DFT results

According to r2SCAN, a (14-50) slab of Ce3Rh4 in R-3, rhombohedral has a work function φ of 3.40 eV.
At the r²SCAN+rVV10 level, Ca2Bi2Se5 in P-3m1, trigonal shows a modulus of elasticity in shear of 24 GPa and a tensile modulus of 60 GPa.